diamond cubic Si (space group Fd-3m), Fe on Si's site, in its lowest form at each charge by DD-r2SCAN (remark: the spin is unsure) -> transition level ε(+/0) measured from the VBM 0.13 eV, dε(+1/0)/dP, referenced to the VBM 2 meV/GPa, pressure derivative of the (+1/0) level depth below the conduction-band minimum -19 meV/GPa; vs experiment: Si (Fd-3m): defect level above the valence band 0.39 eV (for Fe, donor, deep)
diamond (C), W at an interstitial site by DD-RSH-CAM (remark: a lower state may be missing; not converged with the cell's size; spin-orbit coupling matters here, and is left out; less sure for a partly filled d or f shell; a charge may not be stable; this method missed its lab check) -> transition level ε(2+/+) measured from the VBM 0.10 eV, transition level ε(2+/+) measured down from the CBM 5.45 eV
monoclinic HfO2 (space group P2_1/c), Mg at an interstitial site by DD-RSH-CAM (remark: the carriers may be the host's own; a lower state may be missing; a charge may not be stable; this method missed its lab check) -> transition level ε(2+/+) measured from the VBM 5.93 eV, transition level ε(2+/+) measured down from the CBM 0.86 eV, transition level ε(+/0) measured from the VBM 5.93 eV, transition level ε(+/0) measured down from the CBM 0.86 eV
wurtzite GaN (space group P63mc), Cd on Ga's site, net spin 1 μB at charge 0 and 0 μB at charge -1 by HISS (remark: this method missed its lab check) -> transition level ε(0/-) measured from the VBM 0.75 eV, transition level ε(0/-) measured down from the CBM 3.31 eV; vs experiment: GaN (wurtzite, P63mc): defect level above the valence band 0.55 eV (for Cd, acceptor, Ga site)
alpha-Al2O3, B replacing Al by G0W0@r2SCAN + r2SCAN relaxation energies (remark: a charge may not be stable; the host's gap may be too narrow; not converged with the cell's size; not checked against measurements) -> transition level ε(0/-) measured from the VBM 7.99 eV, transition level ε(-/2-) measured from the VBM 7.82 eV
β-Si3N4, Gd replacing Si by r2SCAN with HSE06 band edges (remark: the host's gap may be too narrow; this method missed its lab check; 4f levels left out) -> transition level ε(0/-) measured from the VBM 1.41 eV, transition level ε(0/-) measured down from the CBM 4.36 eV
HfSiO4 (space group I4_1/amd), B at an interstitial site by DD-RSH-CAM (remark: a lower state may be missing; this method missed its lab check) -> transition level ε(3+/+) measured from the VBM 5.58 eV, transition level ε(3+/+) measured down from the CBM 3.28 eV, transition level ε(+/-) measured from the VBM 6.35 eV, transition level ε(+/-) measured down from the CBM 2.51 eV
free-standing 2H-MoS2 monolayer with Sb at the Mo site by r2SCAN+rVV10 (remark: such values missed their lab check) -> transition level ε(+/0) measured from the VBM 0.02 eV, transition level ε(+/0) measured down from the CBM 1.75 eV, vacuum-referenced (+1/0) charge transition level -6.14 eV, transition level ε(0/-) measured from the VBM 0.86 eV, transition level ε(0/-) measured down from the CBM 0.91 eV, vacuum-referenced (0/-1) charge transition level -5.30 eV
ScAl7N8 (space group Cm), Mo on Al's site, an ordered alloy, on the 2a site with 4 N neighbours at a mean 1.91 Å by G0W0@r2SCAN + r2SCAN relaxation energies (remark: less sure for a partly filled d or f shell; an unsure finite-size correction; the host's gap may be too narrow; not converged with the cell's size; not checked against measurements) -> transition level ε(3+/2+) measured from the VBM 1.37 eV
zinc blende GaAs (space group F-43m), Ru replacing Ga by G0W0@r2SCAN + r2SCAN relaxation energies (remark: spin-orbit coupling matters here, and is left out; less sure for a partly filled d or f shell; not converged with the cell's size; not checked against measurements) -> transition level ε(+/0) measured from the VBM 0.76 eV
an adatom of B on free-standing monolayer 2H-WSe2 by r2SCAN+rVV10 with spin–orbit coupling (remark: the same atoms are lower as another defect; such values missed their lab check) -> transition level ε(+/0) measured from the VBM 0.56 eV, transition level ε(+/0) measured down from the CBM 0.85 eV, vacuum-referenced (+1/0) charge transition level -4.53 eV, transition level ε(0/-) measured from the VBM 1.46 eV, transition level ε(0/-) measured down from the CBM -0.05 eV, vacuum-referenced (0/-1) charge transition level -3.63 eV
beta-Ga2O3 (space group C2/m), Mo replacing Ga, ground-state configuration in each charge state by r²SCAN (remark: not checked against measurements) -> transition level ε(2+/+) measured from the VBM 1.41 eV, dε(+2/+1)/dP, referenced to the VBM 4 meV/GPa, pressure derivative of the (+2/+1) level depth below the conduction-band minimum 41 meV/GPa
zinc blende AlAs (space group F-43m), As antisite on the Al site, ground-state configuration in each charge state by HSE (remark: not checked against measurements) -> transition level ε(+/0) measured from the VBM 1.11 eV, dε(+1/0)/dP, referenced to the VBM 21 meV/GPa, pressure derivative of the (+1/0) level depth below the conduction-band minimum -43 meV/GPa
4H-SiC (space group P63mc), S on C's site, in its lowest form at each charge by HSE (remark: not checked against measurements) -> transition level ε(2+/+) measured from the VBM 2.51 eV, dε(+2/+1)/dP, referenced to the VBM 4 meV/GPa, pressure derivative of the (+2/+1) level depth below the conduction-band minimum -1 meV/GPa
pair of neighboring O vacancies in the same atomic plane of a freestanding SnO monolayer by dielectric-dependent range-separated hybrid r2SCAN (remark: such values missed their lab check) -> transition level ε(+/0) measured from the VBM 2.34 eV, transition level ε(+/0) measured down from the CBM 3.28 eV, vacuum-referenced (+1/0) charge transition level -4.71 eV, transition level ε(0/-) measured from the VBM 3.58 eV, transition level ε(0/-) measured down from the CBM 2.04 eV, vacuum-referenced (0/-1) charge transition level -3.48 eV
ordered Hf0.5Zr0.5O2 (space group P2_1), Ce replacing Zr, atomically ordered alloy by HSE (remark: less sure for a partly filled d or f shell; a charge may not be stable; the carriers may be the host's own; the host's gap may be too narrow; not checked against measurements) -> transition level ε(-/2-) measured from the VBM 5.62 eV, transition level ε(-/2-) measured down from the CBM 0.13 eV
single N-for-O substitution in an amorphous oxide with cation composition In:Ga:Zn = 2:1:1, threefold O site in the pristine host, with Ga at 1.84 Å, Zn at 1.86 Å and In at 2.14 Å by HSE (remark: a learned potential made the glass; not checked against measurements, and a related check on crystals missed; one site in one model; includes a lasting rearrangement of the glass) -> transition level ε(+/-) measured from the VBM 1.87 eV
vanadium on Hf's site beside a vacancy of S in free-standing monolayer 1T-HfS2 by rev-vdW-DF2 (remark: such values missed their lab check) -> transition level ε(2+/+) measured from the VBM 0.22 eV, transition level ε(2+/+) measured down from the CBM 1.00 eV, vacuum-referenced (+2/+1) charge transition level -6.30 eV, transition level ε(+/0) measured from the VBM 0.70 eV, transition level ε(+/0) measured down from the CBM 0.52 eV, vacuum-referenced (+1/0) charge transition level -5.82 eV
ordered GeSe0.75S0.25 (space group P-1), Cu at an interstitial site, atomically ordered alloy by HSE06 + a hydrogenic model with r2SCAN's band mass (remark: a lower state may be missing; less sure for a partly filled d or f shell; this method missed its lab check) -> transition level ε(+/0) measured from the VBM 1.45 eV, transition level ε(+/0) measured down from the CBM 0.01 eV
H on Se's site in free-standing monolayer 2H-MoSe2 by HSE (remark: such values missed their lab check) -> transition level ε(+/0) measured from the VBM 0.49 eV, transition level ε(+/0) measured down from the CBM 1.49 eV, vacuum-referenced (+1/0) charge transition level -5.23 eV, transition level ε(0/-) measured from the VBM 1.34 eV, transition level ε(0/-) measured down from the CBM 0.63 eV, vacuum-referenced (0/-1) charge transition level -4.38 eV
bixbyite Y2O3, Si replacing Y, ground-state configuration in each charge state by DD-r2SCAN (remark: not checked against measurements) -> transition level ε(2+/+) measured from the VBM 1.43 eV, dε(+2/+1)/dP, referenced to the VBM -16 meV/GPa, pressure derivative of the (+2/+1) level depth below the conduction-band minimum 45 meV/GPa
adsorbed O atom on suspended monolayer SnS with the puckered, black-phosphorus-like structure by dielectric-dependent range-separated hybrid r2SCAN (remark: one charge is never the lowest in HSE06 (negative U); an unsure charge correction; a charge is only barely stable; such values missed their lab check) -> transition level ε(2+/+) measured from the VBM 0.48 eV, transition level ε(2+/+) measured down from the CBM 2.60 eV, vacuum-referenced (+2/+1) charge transition level -5.19 eV
monoclinic ZrO2 (space group P21/c), Sb on Zr's site, in its lowest form at each charge by r²SCAN (remark: not checked against measurements) -> transition level ε(+/-) measured from the VBM 2.48 eV, dε(+1/-1)/dP, referenced to the VBM 36 meV/GPa, pressure derivative of the (+1/-1) level depth below the conduction-band minimum -35 meV/GPa
trigonal Te (space group P3121), interstitial Mo by HSE (remark: an unsure finite-size correction; a lower state may be missing; spin-orbit coupling matters here, and is left out; less sure for a partly filled d or f shell; a charge may not be stable; this method missed its lab check) -> transition level ε(2+/+) measured from the VBM 0.24 eV, transition level ε(2+/+) measured down from the CBM 0.48 eV, transition level ε(+/0) measured from the VBM 0.36 eV, transition level ε(+/0) measured down from the CBM 0.36 eV, transition level ε(0/2-) measured from the VBM 0.70 eV, transition level ε(0/2-) measured down from the CBM 0.02 eV
rhombohedral perovskite AlLaO3, H at an interstitial site, ground-state configuration in each charge state by HSE (remark: not checked against measurements) -> transition level ε(+/-) measured from the VBM 4.31 eV
zinc blende ZnSe, Sb replacing Zn by DD-RSH-CAM -> transition level ε(2+/+) measured from the VBM 0.68 eV, transition level ε(2+/+) measured down from the CBM 2.40 eV, transition level ε(+/0) measured from the VBM 2.17 eV, transition level ε(+/0) measured down from the CBM 0.91 eV, transition level ε(0/-) measured from the VBM 2.76 eV, transition level ε(0/-) measured down from the CBM 0.32 eV; vs experiment: ZnSe (F-43m): defect level above the valence band 0.7 eV (for Sb, acceptor)
α-AlF3, C at an interstitial site by DD-RSH-CAM (remark: a lower state may be missing; a charge may not be stable; the host's gap may be too wide; this method missed its lab check) -> transition level ε(2+/+) measured from the VBM 7.49 eV, transition level ε(2+/+) measured down from the CBM 8.03 eV, transition level ε(+/0) measured from the VBM 7.66 eV, transition level ε(+/0) measured down from the CBM 7.86 eV
rhombohedral YOF (space group R-3m), P replacing F by HSE (remark: the host's gap may be too narrow) -> transition level ε(4+/2+) measured from the VBM 3.27 eV, transition level ε(4+/2+) measured down from the CBM 3.36 eV, transition level ε(2+/0) measured from the VBM 3.55 eV, transition level ε(2+/0) measured down from the CBM 3.07 eV
W adsorbed on free-standing single-layer 2H-WS2 by rev-vdW-DF2 (remark: the same atoms are lower as another defect; such values missed their lab check) -> transition level ε(+/0) measured from the VBM 0.43 eV, transition level ε(+/0) measured down from the CBM 1.44 eV, vacuum-referenced (+1/0) charge transition level -5.50 eV, transition level ε(0/-) measured from the VBM 1.77 eV, transition level ε(0/-) measured down from the CBM 0.09 eV, vacuum-referenced (0/-1) charge transition level -4.15 eV
h-BN (space group P6_3/mmc), Co replacing B by DD-RSH-CAM (remark: less sure for a partly filled d or f shell; this method missed its lab check) -> transition level ε(+/0) measured from the VBM 1.20 eV, transition level ε(+/0) measured down from the CBM 5.53 eV, transition level ε(0/-) measured from the VBM 3.21 eV, transition level ε(0/-) measured down from the CBM 3.52 eV
wurtzite AlN (space group P6_3mc), Mg replacing Al complexed with H at an interstitial site, ground-state configuration in each charge state by r²SCAN (remark: the pair may not be bound; not checked against measurements) -> transition level ε(0/2-) measured from the VBM 3.37 eV, dε(0/-2)/dP, referenced to the VBM 8 meV/GPa, pressure derivative of the (0/-2) level depth below the conduction-band minimum 34 meV/GPa
tetragonal perovskite TiBaO3, Ru replacing Ba by r2SCAN with HSE06 band edges (remark: the perfect host is probably unstable at 0 K; less sure for a partly filled d or f shell; the host's gap is unsure) -> transition level ε(4+/2+) measured from the VBM 1.29 eV, transition level ε(4+/2+) measured down from the CBM 2.02 eV, transition level ε(2+/+) measured from the VBM 1.95 eV, transition level ε(2+/+) measured down from the CBM 1.35 eV, transition level ε(+/0) measured from the VBM 2.29 eV, transition level ε(+/0) measured down from the CBM 1.02 eV